Calculated properties

Within rMS-RPBEl, tetragonal MoPdNi2Ge2 (space group P4mm, #99) (+1.8% shear, axes [110] and [001]) is found to have a calculated band gap of 0.00 eV.
C12H12N2Se2 (space group P-1) (at 3 GPa) was studied in LDA, where its calculated band gap equals 1.38 eV.
Within LDA, rhombohedral Y4Zn3Ga (space group R-3m, #166) (uniaxial [1-100] strain of +2.4%) is found to have a calculated band gap of 0.00 eV.
Within vdW-DF2, monoclinic Pb3Sn2HgSe6 (space group C2/m, #12) (remark: doubtful: so small a gap may close between the k-points) is found to have a calculated band gap of 0.08 eV.